tetragonal Gd₂CrN₂ (space group I4/mmm) was studied in DFT-r2SCAN, where its calculated density equals 8.26 g/cm3, its atomization energy per atom equals 5.53 eV atom⁻¹ and its total density of states (TDOS) at E_F equals 0.249 per eV per atom.

Within r2SCAN+rVV10, orthorhombic Cs₃In₂Sb₃ (space group Cmcm) is found to have a calculated density of 4.65 g/cm3, a decomposition energy ΔE_d (compound minus competing phases) of 63 meV per atom and an atomization energy per atom of 2.50 eV atom⁻¹.

Within DFT-r2SCAN, Ti6Al4C7 (space group P-6m2) is found to have a calculated density of 4.10 g/cm3, a decomposition energy ΔE_d (compound minus competing phases) of 52 meV per atom, an atomization energy per atom of 6.32 eV atom⁻¹ and a total density of states (TDOS) at E_F of 0.19 per eV per atom.

cubic U₄PdGa₁₂ (space group Im3̄m) was studied in DFT-r2SCAN, where its calculated density equals 9.84 g/cm3, its decomposition energy ΔE_d (compound minus competing phases) equals -48 meV per atom, its atomization energy per atom equals 4.01 eV atom⁻¹ and its total density of states (TDOS) at E_F equals 0.34 per eV per atom.

trigonal Hg₃HfTe₂Br₆ (space group P3̄m1) was studied in r2SCAN+rVV10, where its calculated density equals 6.29 g/cm3, its decomposition energy ΔE_d (compound minus competing phases) equals -14 meV per atom and its atomization energy per atom equals 2.81 eV atom⁻¹.

MgRu2Ir3 (space group Pmn21) was studied in DFT-r2SCAN, where its calculated density equals 15.72 g/cm3, its decomposition energy ΔE_d (compound minus competing phases) equals 42 meV per atom, its atomization energy per atom equals 6.10 eV atom⁻¹ and its total density of states (TDOS) at E_F equals 0.74 per eV per atom.

Within DFT-r2SCAN, hexagonal PbP₂N₄ (space group P6₃) is found to have a calculated density of 6.17 g/cm3, a decomposition energy ΔE_d (compound minus competing phases) of 27 meV per atom and an atomization energy per atom of 4.51 eV atom⁻¹.

Within DFT-r2SCAN, cubic K₈Bi₃Ta₅O₂₄ (space group Pm3̄m) is found to have a calculated density of 6.97 g/cm3, a decomposition energy ΔE_d (compound minus competing phases) of 27 meV per atom and an atomization energy per atom of 5.33 eV atom⁻¹.

Within r2SCAN+rVV10, monoclinic K₂PrSbS₄ (space group P2₁) is found to have a calculated density of 3.55 g/cm3 and a decomposition energy ΔE_d (compound minus competing phases) of 31 meV per atom.

Within DFT-r2SCAN, ScTi4B6C2 (space group R-3m) is found to have a calculated density of 4.44 g/cm3, a decomposition energy ΔE_d (compound minus competing phases) of 3 meV per atom, an atomization energy per atom of 6.80 eV atom⁻¹ and a total density of states (TDOS) at E_F of 0.17 per eV per atom.

Within r2SCAN+rVV10, rhombohedral Bi₃Te₄ (space group R3̄m) is found to have a calculated density of 7.83 g/cm3, a decomposition energy ΔE_d (compound minus competing phases) of 68 meV per atom, an atomization energy per atom of 2.71 eV atom⁻¹ and a total density of states (TDOS) at E_F of 0.47 per eV per atom.

kyawthuite (BiSbO₄) was studied in r2SCAN+rVV10, where its calculated density equals 8.48 g/cm3, its decomposition energy ΔE_d (compound minus competing phases) equals -81 meV per atom and its atomization energy per atom equals 4.38 eV atom⁻¹.

Within revTPSS, AgAl5 (space group R-3m) is found to have a calculated density of 4.16 g/cm3 and a total density of states (TDOS) at E_F of 0.31 per eV per atom.

Within r2SCAN+U, monoclinic BiCu₂O₄ (space group C2/c) is found to have a calculated density of 8.19 g/cm3.

Within DFT-r2SCAN, triclinic Li₂MgSc₄Ge₂Si₆O₂₄ (space group P1̄) is found to have a calculated density of 3.24 g/cm3, a decomposition energy ΔE_d (compound minus competing phases) of 39 meV per atom and an atomization energy per atom of 6.20 eV atom⁻¹.

hexagonal PrNiPbH₂ (space group P6₃/mmc) was studied in DFT-r2SCAN, where its calculated density equals 9.10 g/cm3, its decomposition energy ΔE_d (compound minus competing phases) equals 8 meV per atom and its total density of states (TDOS) at E_F equals 0.26 per eV per atom.